First-principles data

When Pt6AlIn in P4/mmm (P4/mmm order with 67% unlike pairs) is calculated with RPA@r2SCAN, the E − E(Fm-3m ordering) is -9.924 meV/atom. When Ga4P3N in Pm-3m is calculated with LAK, the ΔHf is 0.3 eV atom⁻¹. We ran MACE-MPA-0 (machine-learned potential) on In4NSb3 in R3m (at 6 GPa) and found that its mean atomic volume is 28 Å³ per atom. When CTe2 in P42/mnm is calculated with HSE06+D3(BJ), the theoretical band gap is 0.8 eV. We ran DFT-PBEsol on RbYbBr3 in Pm-3m (remark: doubtful) and found that its hole effective mass mh* harmonically averaged over directions is 1.263 m₀. We ran MS0 on Ti2W7 in P-3m1 (+3.6% uniaxial strain along [1-100]) and found that its density of states N(E) averaged over approximately EF ± 0.2 eV is 0.641 states/eV per atom. When Cu6SbSn in P-6m2 is calculated with SevenNet-l3i5 (machine-learned potential), the bulk modulus is 103 GPa. We ran DFT-HSE06 on Rb2PdH6 in Fm-3m (remark: doubtful) and found that its hole effective mass mh* harmonically averaged over directions is 4.193 m₀. We ran DFT-r2SCAN on VPSe in Immm (+0.75% biaxial strain in the (001) plane) and found that its a is 3.398 Å, its lattice parameter b is 4.756 Å, its lattice parameter c is 11.64 Å, its crystallographic density Dx is 5.683 g/cm³, its average nearest-neighbor distance ⟨dNN⟩ is 2.476 Å and its minimum first-shell distance around V is 2.513 Å. When VFe5Al2 in R-3m is calculated with DFT-PBEsol (remark: doubtful: a reported test of magnetic order or of stability may not show what is said of it), the net magnetic moment μ is 0.4 μB per atom. When BaPb2Te3 in P-3m1 is calculated with DFT-PBEsol, the theoretical minimum direct energy gap is 1.141 eV. We ran MACE-MPA-0 (machine-learned potential) on SrRu2O6 in P63/mcm and found that its mean atomic volume is 15 Å³ per atom. When Hf3Cr2In3 in Immm is calculated with MACE-MPA-0 (machine-learned potential) (remark: not the ground state; doubtful: it relaxed to a cell whose proportions differ from the given one's by over 8%), the mean atomic volume is 20 Å³ per atom. We ran MACE-MPA-0 (machine-learned potential) on NiGaO3 in P63/mmc and found that its lowest optical-branch frequency at the BZ center (negative for an imaginary mode) is 65.82 1/cm. We ran DFT-r2SCAN on chalcopyrite AgInSe2 in I-42d and found that its theoretical minimum direct energy gap is 0.373 eV. In experiments on it, the band gap is 1.24 eV (chalcopyrite, 300 K). We ran LDA+SOC on Ti3Mo5 in P4/mmm and found that its density of states N(E) averaged over approximately EF ± 0.2 eV is 0.968 states/eV per atom.